Within rev-vdW-DF2, Al(C2H5)(acac)* on Al–Rh-terminated RhAl(110) (acac: acetylacetonate) is found to have an adsorbate Al–O bond length of 1.88 Å and a maximum C-O bond length within the adsorbate of 1.45 Å.